Formula & Case & Theory & Remark & Result \\
\hline
Ga dangling bond (backed by two As and one O) with added SH near the interface of Al2O3 on cation-terminated In0.5Ga0.5As(001) & In$_{0.5}$Ga$_{0.5}$As side of interface 2 with Al$_2$O$_3$ (lower In$_{0.5}$Ga$_{0.5}$As(001) face, cation-terminated), distance 0.3 Å & HISS & one site in one model; the site was built around H, so may be tight; a lower structure may be missing; the passivant also bonds to other atoms; not checked against measurements & passivation reaction energy (negative if exothermic) exchanging atoms with orthorhombic S8 and H2 molecules (Fermi level at mid-gap of In0.5Ga0.5As) -0.84 eV; ΔE$_r$ of passivation by H$_2$S releasing 1/2 H$_2$ (ΔE$_r$ < 0 exothermic), E$_F$ = midgap of In$_{0.5}$Ga$_{0.5}$As -0.34 eV \\
Si dangling bond back-bonded to three Si atoms, plus added SH, near the HfO$_2$/Si(001) interface & 0.7 Å from the bottom HfO$_2$/Si(001) interface (interface 2), on the Si side & r2SCAN meta-GGA & one site in one model; the site was built around H, so may be tight; a lower structure may be missing; the passivant also bonds to other atoms; a nearby site is lower; a lower state of another sort isn't counted; its depth differs with its charge; not checked against measurements & passivation reaction energy (negative if exothermic) exchanging atoms with orthorhombic S8 and H2 molecules (Fermi level at mid-gap of Si) -1.80 eV; reaction energy ΔE of defect + H$_2$S → passivated defect + 1/2 H$_2$ (Fermi level at Si midgap, negative when exothermic) -1.52 eV \\
a Ga dangling bond (backed by three N) with added SH near the interface of HfO2 on GaN(0001) & 0.7 Å into the GaN from interface 1, the Ga face, (0001), of GaN against HfO2 & r2SCAN meta-GGA & one site in one model; the site was built around H, so may be tight; a lower structure may be missing; the passivant also bonds to other atoms; its depth differs with its charge; not checked against measurements & passivation reaction energy (negative if exothermic) exchanging atoms with orthorhombic S8 and H2 molecules (Fermi level at mid-gap of GaN) -1.06 eV; ΔE$_r$ of passivation by H$_2$S releasing 1/2 H$_2$ (ΔE$_r$ < 0 exothermic), E$_F$ = midgap of GaN -0.78 eV \\
Si dangling bond (backed by three C) with added SH near the interface of SiO2 on the polar faces of 4H-SiC (model 3) & 0.7 Å deep in 4H-SiC, interface 1, Si-face (0001) 4H-SiC/SiO$_2$ & HISS & one site in one model; the site was built around H, so may be tight; a lower structure may be missing; its depth differs with its charge; not checked against measurements & passivation reaction energy (negative if exothermic) exchanging atoms with orthorhombic S8 and H2 molecules (Fermi level at mid-gap of 4H-SiC) -2.17 eV; passivation reaction energy (negative if exothermic) from H$_2$S, releasing 1/2 H$_2$, Fermi level at mid-gap of 4H-SiC -1.67 eV \\